Computed values

HSE06 gives Sn on Hf's site next to interstitial Cu in monoclinic HfO2 (P21/c) (charge +2, spin 1/2, about C1 symmetry, nucleus: O with 1 Cu at 1.91 Å and 3 Hf at 2.15 to 2.21 Å, 1.91 Å from the atom with the most spin) a smallest-magnitude principal value of the ¹⁷O hyperfine tensor of -23.1 MHz, a ¹⁷O HFC principal value Aii (second largest in magnitude) of -23.3 MHz, a largest-magnitude principal value of the ¹⁷O hyperfine tensor of -72.2 MHz and a core-polarization contribution to the ¹⁷O isotropic hyperfine coupling constant of 12.9 MHz.

HSE06 predicts that zirconium-site aluminum next to zirconium-site lanthanum in monoclinic zirconium oxide (P2₁/c, #14) (charge -1, spin 1/2, about C1 symmetry, nucleus: O with 1 Al at 1.88 Å, 1 O at 2.12 Å, 1 Zr at 2.15 Å and 1 La at 2.50 Å, with the most spin) (remark: this charge is never the stable one) has a smallest-magnitude principal value of the ¹⁷O hyperfine tensor of 12.0 MHz, a ¹⁷O HFC principal value Aii (second largest in magnitude) of 12.9 MHz, a largest-magnitude principal value of the ¹⁷O hyperfine tensor of -229 MHz and a core-polarization contribution to the ¹⁷O isotropic hyperfine coupling constant of 69.3 MHz.